1. AuCu<sub>4</sub>In (No. 216): BEEF-vdW formation energy -0.02 eV atom⁻¹
2. hexagonal V<sub>2</sub>N: RPA@r²SCAN formation energy -0.97 eV atom⁻¹; vs measured: formation enthalpy = -264.5 kJ/mol, or -0.9138 eV/atom (298 K)
3. Ru<sub>3</sub>Al<sub>2</sub>Si (No. 65): RPA@r²SCAN formation energy -0.67 eV atom⁻¹
4. SrSc<sub>2</sub>S<sub>4</sub> (No. 97): PET-MAD-S 1.6+D3(BJ) (machine-learned potential) formation energy -2.13 eV atom⁻¹
5. Sn<sub>2</sub>GeSe<sub>6</sub> (No. 148): SevenNet-l3i5 (machine-learned potential) (remark: doubtful: it includes the strain energy of another functional's geometry) formation energy -0.26 eV atom⁻¹
6. Mo<sub>6</sub>SiAs (No. 200): PET-MAD-S 1.6 (machine-learned potential) formation energy -0.20 eV atom⁻¹
7. Hf<sub>2</sub>Pt<sub>3</sub> (No. 139): OFR2 formation energy -1.14 eV atom⁻¹
8. Cu<sub>4</sub>Co<sub>4</sub>Pt<sub>2</sub>MnNi (No. 139): r²SCAN formation energy 0.00 eV atom⁻¹
9. CoAsS (No. 31): DFT-LDA (remark: doubtful: it includes the strain energy of another functional's geometry) formation energy -0.65 eV atom⁻¹
10. Cd<sub>3</sub>SnS<sub>2</sub>Se<sub>2</sub> (No. 65): rev-vdW-DF2 formation energy -0.55 eV atom⁻¹
11. TaCu<sub>2</sub>Al (No. 123): r²SCAN formation energy -0.12 eV atom⁻¹
12. BaMnAs (P4/nmm): GGA-PBEsol formation energy -0.57 eV atom⁻¹
13. CsAgPo (No. 129): SOGGA formation energy -0.44 eV atom⁻¹
14. ScFe<sub>2</sub>In (No. 225): RPA@PBEsol (remark: doubtful: it includes the strain energy of another functional's geometry) formation energy 0.05 eV atom⁻¹
15. Ti<sub>2</sub>Se<sub>3</sub> (No. 167): GGA-PBEsol formation energy -1.17 eV atom⁻¹
16. VAsO<sub>5</sub> (No. 129): vdW-DF2 formation energy -1.75 eV atom⁻¹
17. NiAgSn (No. 139): DFT-LDA formation energy -0.04 eV atom⁻¹
18. PdGa<sub>2</sub> (No. 225): r²SCAN+SOC formation energy -0.44 eV atom⁻¹
19. Cd<sub>3</sub>Hg<sub>3</sub>Se<sub>2</sub>S<sub>4</sub> (No. 8): rev-vdW-DF2 (remark: doubtful: it includes the strain energy of another functional's geometry) formation energy -0.42 eV atom⁻¹
20. Y<sub>2</sub>Ga<sub>2</sub>AlSb<sub>5</sub> (No. 160): r²SCAN formation energy -0.38 eV atom⁻¹
21. HfCuSn (No. 187): r²SCAN formation energy -0.24 eV atom⁻¹
22. Rb2NaAgTiTe4 (C222): LAK formation energy -0.93 eV atom⁻¹
23. NaNO<sub>2</sub> (No. 44): GGA-PBEsol formation energy -0.95 eV atom⁻¹; vs measured: formation enthalpy = -358.65 kJ/mol (298 K)
24. Rb3YCl6 (R-3): HSE formation energy -2.31 eV atom⁻¹